1. Mo4GaS8 [F-43m], (001) surface, 9.7 Å film: GGA-PBEsol electron work function 5.00 eV